According to r2SCAN+rVV10, LiTi3S6 in P-3m1 has a magnetic moment of 0.00 Bohr magnetons per atom.
At the r²SCAN level, CoNiIr in C2/m, #12 shows a magnetic moment of 1.18 Bohr magnetons per atom.
At the r²SCAN level, Fe4CoNi in C2/m shows a magnetic moment of 2.35 Bohr magnetons per atom.
According to r2SCAN+rVV10, CsYbGeTe3 in Cmcm has a magnetic moment of 0.05 Bohr magnetons per atom.
According to r2SCAN+rVV10, RbTl2UCl8 in P2/m, #10 has a magnetic moment of 0.08 Bohr magnetons per atom.
At the r2SCAN+U level, Cr4WF12 in I4/mmm, #139 shows a magnetic moment of 1.06 Bohr magnetons per atom.
According to r2SCAN+U+rVV10, K2Cu2Cl5 in Ima2 has a magnetic moment of 0.07 Bohr magnetons per atom.
At the r²SCAN level, Pu2ON in R-3m, #166 shows a magnetic moment of 0.00 Bohr magnetons per atom.
At the r²SCAN level, La4Mg3Ni in P4/mmm, #123 shows a magnetic moment of 0.00 Bohr magnetons per atom.
At the r2SCAN+rVV10 level, Ba3InP in C2/m, #12 shows a magnetic moment of 0.06 Bohr magnetons per atom.
At the r²SCAN level, CeGeO in I4/mmm, #139 shows a magnetic moment of 0.00 Bohr magnetons per atom.
According to r2SCAN+rVV10, Na3PuBr7 in Cm has a magnetic moment of 0.36 Bohr magnetons per atom.
At the r²SCAN level, Fe6CoIr5 in Immm shows a magnetic moment of 2.22 Bohr magnetons per atom.
According to r²SCAN, U2Mn2C3 in C2/m, #12 has a magnetic moment of 0.00 Bohr magnetons per atom.
At the r²SCAN level, NpAl2 in Fd-3m, #227 shows a magnetic moment of 0.00 Bohr magnetons per atom. When NpAl2 (Fd-3m) is measured, the saturation moment per atom is 0.533 μB (0 K).
According to r²SCAN, CrNi2Pd6 in Fmmm has a magnetic moment of 0.07 Bohr magnetons per atom.